crystal & symmetry & functional & B$_{0}$ [GPa] \\
\hline
La$_{7}$Zr$_{5}$Os$_{3}$O$_{28}$ & R-3m & DFT (r2SCAN) & 157 \\
barium manganese fluoride & Cmc2$_{1}$ & r²SCAN+U & 58 \\
Er2Mn2O7 & Fd-3m & r²SCAN+U & 215 \\
RuPtP$_{4}$ & P2$_{1}$ & r²SCAN+rVV10 & 188 \\